Computed values

1. BaYMn4P4 (space group P4/mmm), point defect V_P (q = 0) (4-fold site), supercell of 40 atoms: r2SCAN mean outward displacement of first-shell atoms from the defect site 0.002 angstrom, maximum host-atom displacement 0.066 angstrom
2. V4SiSb2 (space group I4/mcm), (101) surface, 6.3 Å film: HSE06 N(E) within ~0.2 eV of EF 0.446 states/eV per atom
3. Cd8S5SeTe2 (space group Pmm2), point defect Cu_Cd (site 1 of 6), sublattice concentration 1/16: r2SCAN+rVV10 (remark: doubtful: it includes the strain energy of another functional's geometry) substitutional energy 1.35 eV
4. Nb2Fe3Al (space group P63/mmc): optB88-vdW N(E) within ~0.4 eV of EF 0.984 states/eV per atom, spin polarization ratio near the Fermi energy 18.30 %, largest single-site spin moment (m_max) 1.615 μB
5. Tl5BiTe4(110) surface (space group C2/m), 8.8-Å-thick slab: PBEsol calculated smallest direct gap 0.922 eV
6. Sr2Pb4Te3Se3 (space group C2/m): HSE06 mean bond length at the Te site for 6-fold coordination 3.255 angstrom, mean bond length at the Se site for 6-fold coordination 3.151 angstrom
7. VOF2 (space group P2_1/c): r2SCAN0 calculated energy separation between the highest filled and lowest empty states 4.440 eV, largest single-site spin moment (m_max) 0.835 μB
8. Y5As3 (space group P6_3/mcm), point defect Hf_Y (15-fold site), sublattice concentration 1/20: SG4 (remark: doubtful: it includes the strain energy of another functional's geometry) substitutional energy 1.00 eV